First-principles data

| Formula | Symmetry | Case | Functional | Density of electronic states g(E) within roughly 0.2 eV on either side of the Fermi level [states/eV per atom] |
|---|---|---|---|---|
| Hf4AuC2S | No. 187 | - | DFT-HSE06 | 0.423 |
| trititanium aluminide | No. 221 | in the Ti3In lattice | r2SCAN-L | 1.158 |